the reaction H2O* + O* → 2 OH* on Mo(111)
functional: r2SCAN+rVV10//rev-vdW-DF2
remark: not checked against measurements
reaction energy at infinite separation of the adsorbed species: -0.56 eV

bare TiN(100), reaction MoCl5 → MoCl4* + Cl* at a full inhibitor layer of hexanethiol (bound by HexSH → C6H13S* + ½ H2; 5.6 per nm²), less one molecule per cell,, 1.78 nm² cell
functional: optB88-vdW//r2SCAN+rVV10
remark: not checked against measurements; other bonds change too; the inhibitors move aside, over an unknown barrier
ΔE_rxn (separated reactants → adsorbed products): -3.37 eV